Calculated properties

Calculations on Cd2Mg3ZnO6 in Cm with r2SCAN (remark: doubtful: it includes the strain energy of another functional's geometry) yield an energy of mixing ΔE_mix (reference states: CdZn2O3 and CdMg2O3, both in space group P21) of -2.646 meV/atom.